DFT results

Task: estimate the DFT (r2SCAN) result for the neutral O vacancy in rhombohedral Mg$_{3}$TeO$_{6}$ (R-3) (O-rich conditions).
Answer: ΔE$_{f}$ 3.82 eV